Within PBE, the (001) tetragonal As1 Cu2 surface [P4/nmm, tetragonal] (5.9 Å film) is found to have a nearest-neighbor distance averaged over all atoms of 2.588 Å, a slab thickness d between the centres of the outermost atoms of 3.734 Å and a min. internuclear distance of 2.546 Å.
the (100) tetragonal Al4 Ga1 P5 surface [I-4, tetragonal] (13.1 Å film) was studied in PBE, where its nearest-neighbor distance averaged over all atoms equals 2.340 Å, its slab thickness d between the centres of the outermost atoms equals 12.21 Å and its min. internuclear distance equals 2.299 Å.